- dissociative attachment process e + NiI(NH2) → I + Ni(NH2)⁻ in the gas phase: B2GP-PLYP-D3(BJ)//ωB97X-D3(BJ) (remark: not checked against measurements; a ground state's spin is unsure) 0 K thermochemical limit for the reaction 2.41 eV
- the gas-phase dissociative electron attachment e⁻ + In(OSiH3) → In⁻ + SiH3O: PBE0-D3(BJ)//ωB97X-D3(BJ) (remark: not checked against measurements; an atom's spin-orbit lowering may be too small) 0 K thermochemical limit for the reaction 3.88 eV
- gas-phase dissociative electron attachment e⁻ + Ge(CH2Ph)Cl3 → Ge(CH2Ph)Cl2 + Cl⁻: ωB97M-V//ωB97X-D3(BJ) (remark: not checked against measurements) 0 K thermochemical limit for the reaction 0.38 eV
- polar dissociation of an isolated IrO(OH)2 molecule to Ir(OH)2⁺ and O⁻ by electron impact: CCSD(T)//ωB97X-D3(BJ) (remark: not checked against measurements; includes a large, rough spin-orbit shift) 0 K thermochemical limit for the reaction 11.87 eV
- gas-phase ion-pair formation e⁻ + AlH2(SMe) → AlH(SMe)⁺ + H⁻ + e⁻: r2SCAN-D4//ωB97X-D3(BJ) (remark: not checked against measurements) 0 K thermochemical limit for the reaction 9.76 eV
- gas-phase dissociative ionization e⁻ + MoCp2(OH) → MoCp2⁺ + OH + 2 e⁻: ωB97M-V//ωB97X-D3(BJ) (remark: not checked against measurements) 0 K thermochemical limit for the reaction 8.99 eV
- MoH2F2⁺ (rearranged) + F + 2e⁻ channel in the electron ionization of gas-phase MoH2F3: PBE0-D3(BJ)//ωB97X-D3(BJ) (remark: not checked against measurements) 0 K thermochemical limit for the reaction 13.28 eV
- dissociative electron attachment to gas-phase WCl producing W⁻ and Cl: PBE0-D3(BJ)//ωB97X-D3(BJ) (remark: not checked against measurements) 0 K thermochemical limit for the reaction 3.42 eV
- dissociative attachment process e + HfF2(OH)2 → F + HfF(OH)2⁻ in the gas phase: B2GP-PLYP-D3(BJ)//ωB97X-D3(BJ) (remark: not checked against measurements) 0 K thermochemical limit for the reaction 6.24 eV
- the gas-phase dissociative electron attachment e⁻ + MnO(OH) → MnO⁻ + OH: B2GP-PLYP-D3(BJ)//ωB97X-D3(BJ) (remark: not checked against measurements; spin-contaminated) 0 K thermochemical limit for the reaction 2.31 eV
- gas-phase dissociative electron attachment e⁻ + SiH3CH2SiH2Me → SiH3CHSiH2CH3⁻ + H, parent molecule: 1,3-disilabutane: B2GP-PLYP-D3(BJ)//ωB97X-D3(BJ) (remark: not checked against measurements) 0 K thermochemical limit for the reaction 2.41 eV
- the gas-phase dissociative electron attachment e⁻ + CHFI2 → CFI2 + H⁻: PBE0-D3(BJ)//ωB97X-D3(BJ) (remark: not checked against measurements) 0 K thermochemical limit for the reaction 3.25 eV
- gas-phase DI channel e⁻ + AsH3 → 2e⁻ + AsH2⁺ + H: ωB97M-V//ωB97X-D3(BJ) 0 K thermochemical limit for the reaction 12.41 eV
- gas-phase dissociative ionization e⁻ + SiMe3(NHtBu) → SiMe2(NHtBu)⁺ + CH3 + 2 e⁻: ωB97M-V//ωB97X-D3(BJ) (remark: not checked against measurements) 0 K thermochemical limit for the reaction 9.25 eV
- gas-phase dissociative ionization e⁻ + AlCl3(NHMe2) → AlCl3 + HNMe2⁺ + 2 e⁻: B2GP-PLYP-D3(BJ)//ωB97X-D3(BJ) (remark: not checked against measurements) 0 K thermochemical limit for the reaction 10.07 eV
- gas-phase EI fragmentation pathway BBr2(SH) + e⁻ → [BBr2]⁺ + SH + 2e⁻: ωB97M-V//ωB97X-D3(BJ) (remark: not checked against measurements) 0 K thermochemical limit for the reaction 11.54 eV